First-principles data

DFT (r2SCAN) run on HoGa (Cmcm) finished: average interband ε₂ between 800 and 2500 nm = 23
r2SCAN+rVV10 run on La5AsTe4 (I4/mmm) finished: average interband ε₂ between 800 and 2500 nm = 7.0
DFT (r2SCAN) run on Ta4CoGe (P4/mcc) finished: average interband ε₂ between 800 and 2500 nm = 36
DFT (r2SCAN) run on Hf3WAl8 (R3m) finished: average interband ε₂ between 800 and 2500 nm = 39
DFT (r2SCAN) run on Hf4AgIn (Cmmm) finished: average interband ε₂ between 800 and 2500 nm = 34
DFT (r2SCAN) run on Nb2Rh2Pd (C2/m) finished: average interband ε₂ between 800 and 2500 nm = 61
DFT (r2SCAN) run on MoCrGaC (P63mc) finished: average interband ε₂ between 800 and 2500 nm = 36
DFT (r2SCAN) run on HfIr (Cmcm) finished: average interband ε₂ between 800 and 2500 nm = 28